Computed values

| formula | space group | case | experiment | functional | calculated E$_{g}$ [eV] |
|---|---|---|---|---|---|
| Cs$_{2}$PoAt$_{6}$ | Fm$\bar{3}$m | (111) slab, 6.9 Å thick film | - | HISS | 2.39 |
| YMoN$_{3}$ | C2/c | (001) slab, 8.6 Å thick film | - | HSE06 | 2.31 |
| chalcopyrite AgInSe2 | I-42d | (110) surface, 4.3 Å film | bulk AgInSe2 (chalcopyrite, I-42d): band gap 1.24 eV | WC | 1.86 |
| NbIr$_{3}$ | P6$_{3}$/mmc | - | - | TM | 0.00 |
| ScGaO3 | C2/c | (001) surface, 5.3 Å film | - | HSE06 | 4.63 |
| Rh2CuAl | Fm-3m | (110) surface, 10.4 Å film | - | HSE06 | 0.00 |
| ZrRh$_{3}$Ge$_{2}$ | P6$_{3}$/mmc | (10$\bar{1}$0) slab, 7.3 Å thick film | - | HSE06 | 0.00 |
| ordered InTe$_{0.5}$Se$_{0.5}$ | P$\bar{3}$m1 | sheet, 1 monolayer | - | evGW0@r2SCAN | 2.69 |
| TiNb2Mo6 | P-1 | - | - | HISS | 0.00 |
| O3-sodium titanium disulfide | - | (11$\bar{2}$0) slab, 3.5 Å thick film | - | PBEsol | 0.00 |
| RbK3Cl8 | P1 | - | - | GW (G0W0 from r2SCAN) | 5.39 |
| Au$_{3}$InSb$_{2}$ | I4/mmm | (100) slab, 4.0 Å thick film | - | HSE06 | 0.00 |